Simulation summary

With r2SCAN, we obtain for Y2Ni3CuSi4 (yttrium nickel copper silicide) (No. 115) a bare Drude plasma energy of 5.21 eV, a minimum principal-axis bare plasma energy ħω_p,min of 4.37 eV, an energy of the lowest-lying plasmon of 17.22 eV, a plasmonic quality factor −ε1/ε2 at 633 nm of 0.11, a solar absorptance of an opaque sample of 42 % and a T_lum (film thickness 10 nm) of 38 %.